[hybrid DFT (HSE06)] AlGa3Ni3Pd (space group R3, no. 146), neutral aluminum vacancy, 32-atom cell: density of states within about 0.4 eV of the Fermi energy = 0.346 states/eV per atom
[hybrid DFT (HSE06)] cobaltic chloride (space group P-31m, no. 162), 2D sheet, 4 layers: calculated band-gap energy = 3.38 eV
[hybrid DFT (HSE06)] monoclinic Pt3Si(110) slab, 9.1 Å film (remark: doubtful: it includes the strain energy of another functional's geometry): specific surface energy = 1.60 J/m²
[vdW-DF3-opt2] RhTi5Sb2(101) slab (space group I4/mcm, no. 140), 11.5 Å film: work function Φ = 4.08 eV
[SevenNet-0 (machine-learned potential)] VTa3Ti4N4 (space group I4mm, no. 107): V/N = 12.8 A^3/atom
[DFT-LDA] IrGe2 (space group Fm-3m, no. 225), neutral iridium vacancy, 24-atom cell, Ge-rich (remark: doubtful: it includes the strain energy of another functional's geometry): E_form = 1.43 eV
[DFT (r2SCAN)] WRh3 (space group P63/mmc): density of states within about 0.4 eV of the Fermi energy = 0.684 states/eV per atom
[DFT (r2SCAN)] Cs2TeOF4 (space group Cmcm, no. 63), neutral cesium vacancy (5-fold site), 32-atom cell: cell spin magnetic moment = 1 μ_B, maximum local spin moment = 0.140 μ_B
[rSCAN] Sn4S3Se5 (space group P3m1), I substituting for Se (site 2 of 5), 1 in 15 (remark: doubtful): calculated maximum bandgap in the neighbourhood of the Fermi energy = 0.747 eV
[hybrid DFT (HSE06)] Tl2HgSe2 (space group Pbam), (010) surface, 5.7 Å film: calculated band-gap energy = 1.90 eV
[PBEsol+SOC] MnBr2 (space group P63mc), sheet, 1 layer: maximum local spin moment = 4.413 μ_B, maximum magnitude of the site-projected orbital moment = 0.010 μ_B
[DFT (PBEsol)] RbNaHgF6 (space group P312), (11-20) surface, 8.8 Å film (remark: doubtful: the gap is so narrow that the bands may be crossed or inverted): calculated direct band gap = 0.113 eV
[MS2] Mo2C (space group Pbcn), Si substituting for C, 25% Si: density of states within about 0.4 eV of the Fermi energy = 0.625 states/eV per atom
[DFT (r2SCAN)] AgPd2Y4(10-11) slab (space group R-3m, no. 166), 4.2 Å film: work function Φ = 2.52 eV
[r2SCAN+SOC] Al2RhTa(110) slab (space group P4/mmm, no. 123), 4.1 Å film: specific surface energy = 2.01 J/m²
[DFT (r2SCAN)] Ga6AlP3As4 (space group Cm), neutral P vacancy (site 1 of 3), 42-atom cell, from the pure elements: E_form = 3.75 eV
[DFT (r2SCAN)] RhTaGe(010) slab (space group Pnma, no. 62), 7.7 Å film: mean NN distance = 2.503 Å, slab thickness between the outermost nuclei = 6.473 Å, closest atom–atom distance = 2.384 Å
[HISS] CuBaPS4(100) slab (space group I-4, no. 82), 13.5 Å film: calculated direct band gap = 3.942 eV
[HISS] CuZrHfSi4, film, in (001) orientation,, about 7 Å thick (on the ordered crystal's own axes), with Ag for the outermost Cu: density of states within about 0.2 eV of the Fermi energy = 0.230 states/eV per atom
[DFT (r2SCAN)] Sc2C3N6 (space group R32, no. 155): K0 = 96 GPa
[hybrid DFT (HSE06)] Cr2W3(101) slab (space group P4/mmm, no. 123), 11.9 Å film (remark: doubtful: it includes the strain energy of another functional's geometry): specific surface energy = 3.16 J/m²
[DFT (r2SCAN)] TaFePd14 (space group P4/mmm): cell length a = 5.561 Å, lattice parameter c = 7.711 Å
[hybrid DFT (HSE06)] SnPt2LaP(110) slab (space group P4/nmm, no. 129), 6.7 Å film (remark: doubtful): density of states within about 0.2 eV of the Fermi energy = 0.328 states/eV per atom
[r2SCAN+rVV10] Sn2Pb3SeTe4 (space group I4/mmm, no. 139): V/N = 32.2 A^3/atom